crystal, space group, system, theory, remark, result, experiment
MgZn2Nb, #123, -, r2SCAN, -, formation energy per atom -0.1 eV atom⁻¹, -
H2HgF4, C2/m, -, optB88-vdW, -, modulus of rigidity (Hill average) 13.24 GPa; Hill-averaged Young's modulus 35.51 GPa; Poisson's ratio (Hill) 0.341, -
K4H2ClBr, #10, at 4 GPa, r2SCAN+D3(BJ), without LO-TO splitting, ω_max(Γ) 804 1/cm, -
Pb3Si4, #166, -, PBEsol, -, single-crystal elastic constant C33 96.38 GPa; single-crystal elastic constant C44 24.08 GPa; Poisson's ratio (Hill) 0.273; isotropic aggregate V_P 3.720 km s⁻¹; isotropic aggregate V_S 2.078 km s⁻¹; θ_D^el 226.7 K, -
Pt4RuFe3, #139, -, r2SCAN, not the ground state, formation energy per atom -0.2 eV atom⁻¹, -
Eu2Au4ZnGaIn2, C222, -, r2SCAN, without LO-TO splitting, ω_max(Γ) 175 1/cm, -
Ga2LaBaO6, #225, -, PBEsol, -, bulk modulus B_0 164 GPa, -
Al5ZrTi2, #139, -, PET-OMAD-S (machine-learned potential), -, atomic volume 16 Å³ per atom, -
delta′-dititanium nitride, -, -1% biaxial strain in the (100) plane, r2SCAN, without LO-TO splitting, ω_max(Γ) 648 1/cm, -
GaZnRbBr6, #149, on the lattice of RbZnInBr6, r2SCAN, -, lowest ω_opt(Γ) (< 0 if imaginary) 42.02 1/cm; mean clamped-ion dielectric constant 3.115; long-wavelength refractive index n_∞ averaged over polarisation directions 1.765; n_e − n_o -0.197, -
BaCaPtO3, C2/m, -, LDA, doubtful: it includes the strain energy of another functional's geometry, formation energy per atom -2.4 eV atom⁻¹, -
NaCl-type magnesium selenide, -, -, HSE06, -, computed energy gap 2.7 eV, "MgSe (zincblende, F-43m): band gap 4.0 eV"
AlIn3N3As, #8, -, r2SCAN, without LO-TO splitting, ω_max(Γ) 649 1/cm, -
GaAl2B6, #166, -, r2SCAN+D4, -, formation energy per atom 0.1 eV atom⁻¹, -
RbPCl6, #12, -, LDA, -, lowest ω_opt(Γ) (< 0 if imaginary) 31.52 1/cm, -
platinum ditelluride (PtTe2), #58, -, optB88-vdW, -, lowest ω_opt(Γ) (< 0 if imaginary) 35.76 1/cm, -
ordered LuBr0.5Cl0.5I2, #6, -, PET-OMat-S+D3(BJ) (machine-learned potential), -, bulk modulus B_0 15 GPa, -
TiSrP2O8, #12, -, MACE-MPA-0 (machine-learned potential), -, formation energy per atom -2.9 eV atom⁻¹, -
NbLuS4, #88, -, PBEsol, -, electron band mass 0.86 m₀, -
AlNiPtTi, #216, -, HSE06, -, computed energy gap 0.0 eV, -
gallium antimonate (GaSbO4), #216, -, r2SCAN+D3(BJ), -, electron band mass 0.33 m₀, -
RbSbO2, #15, -, revPBE0, -, computed E_g^dir 3.994 eV, -
Cu2RuTi, #123, -, LDA, -, atomic volume 12 Å³ per atom, -
CuSrLiF6, #149, -, r2SCAN+D4, -, largest atomic spin magnetic moment 1.238 μB, -
TiNbAl, P63/mmc, +3.6% shear strain between [11-20] and [1-100], HSE06, -, lowest ω_opt(Γ) (< 0 if imaginary) 127.0 1/cm, -
In3BP3As, #38, -, optB86b-vdW, -, atomic volume 23 Å³ per atom, -
trirubidium arsenide (Rb3As), #225, -, AM05, -, computed energy gap 0.3 eV, -
YO2, #2, -, PBEsol, without LO-TO splitting, ω_max(Γ) 1015 1/cm, -
Al3CoRu2, #123, -, HSE06, -, single-crystal elastic constant C33 392.6 GPa; single-crystal elastic constant C44 130.9 GPa; Poisson's ratio (Hill) 0.243; isotropic aggregate V_P 7.196 km s⁻¹; isotropic aggregate V_S 4.194 km s⁻¹; θ_D^el 596.1 K, -
AlGaS3, #36, -, LDA, doubtful, electron band mass 0.43 m₀, -
LaLi2AgP2, #164, on the lattice of NaLi2LaP2, r2SCAN, -, computed E_g^dir 0.857 eV, -
Zn2BeTe3, #44, -, optB88-vdW, -, formation energy per atom -0.4 eV atom⁻¹, -